DFT results

Within r2SCAN+rVV10, a 6-atom Zn cluster on Cu(111) (lowest form found, unreacted with the surface) (remark: this method missed its lab check; a larger cell may hold a lower, longer shape) is found to have a per-atom dissociation energy of the supported cluster into isolated adatoms of 0.16 eV, an E_detach (one atom to an isolated adatom) of 0.38 eV, a formation energy per atom relative to the bulk metal of 0.00 eV, a per-atom atomisation energy of the adsorbed cluster into gas-phase atoms, leaving the clean slab of 1.68 eV, an E_frag (4 + 2 atoms, fragments adsorbed) of 0.71 eV and an E_frag (3 + 3 atoms, fragments adsorbed) of 0.43 eV. Within HSE06, a C_O-C_O pair in alpha-Al2O3 (space group R-3c) (charge 0, spin 1, about C1 symmetry, nucleus: C with 1 C at 1.43 Å and 3 Al at 1.94 to 2.06 Å, part of the defect and with the most spin) is found to have an isotropic ¹³C hyperfine coupling constant of 15.8 MHz, a ¹³C anisotropic hyperfine parameter b (A∥ = a + 2b) of -17.5 MHz, a spin-up minus spin-down electron count in the atom's Voronoi cell of 0.700 electrons, a s-projected spin magnetization within the atom's PAW sphere of 0.017 electrons and an integrated p spin density inside the atomic PAW sphere of 0.366 electrons. Within HSE06-D3(BJ)//r2SCAN+rVV10, the etch step (*N)2(*NH)Si(NH2) + HF(g) + NH3(g) → (*N)(*NH)SiF(NH2) + *NH + NH3(g) (HF breaking the Si-N back bond (to *N), with NH3 as the proton's relay) on amorphous Si3N4 slab bearing 4.3 NH2 and 4.3 NH per square nanometer of surface (at the Si that starts bonded to N at 1.71, N at 1.71, N at 1.81 and N at 1.85 Å, whose 1.81 Å bond breaks, 1.16 nm² cell) (remark: its edge-sharing tetrahedra may be unusually reactive; one patch of a glass that a learned potential made; one site of one small amorphous model; the surface is metastable, as it has a lower form) is found to have a calculated thin-slab band gap including surface states after the reaction step and removal of any gaseous product of 4.67 eV, a slab HOMO energy vs. vacuum after reaction, with any gas-phase product removed of -5.54 eV and a vacuum-referenced energy of the slab's lowest unoccupied state after reaction and desorption of any volatile product of -0.87 eV. the reaction Ti(CH3)2Cp2* → Ti(CH3)2(Cp)* + (Cp)* on Si-terminated C54-TiSi2(111) precovered with 5.5 I per nm² (1.82 nm² cell) was studied in optB88-vdW//rev-vdW-DF2 (remark: the same calculation in rev-vdW-DF2 missed its lab check on clean surfaces' barriers; DFT didn't follow the whole path), where its energy of the activated complex relative to the reactant in the gas phase equals 0.65 eV.